Simulation summary

| Formula | System | Theory | Remark | (+3/+2) charge transition level above the a-La2O3 VBM [eV] |
|---|---|---|---|---|
| an O vacancy with added H near the interface of amorphous La2O3 on amorphous SiO2 | 6.1 Å into the amorphous La2O3 from interface 1 | DFT (r2SCAN) | one site in one model; a metastable level in HSE06; the passivant doesn't stay bonded at the defect; its depth differs with its charge; the same calculation in HSE06 missed its lab check | 2.69 |